Computed values

compound	space group	case	method	remark	Fermi contact hyperfine parameter a of ¹¹⁵In [MHz]	¹¹⁵In anisotropic HF coupling A_aniso (A∥ = A_iso + 2A_aniso) [MHz]
bixbyite In2O3	Ia-3	Br on O's site, charge +2, spin 1/2, about C1 symmetry, nucleus: In with 5 O at 2.06 to 2.22 Å and 1 Br at 2.97 Å, 5.12 Å from the atom with the most spin	PBEsol on HSE06 geometries	the isotropic part lacks core polarization	-36.1	2.27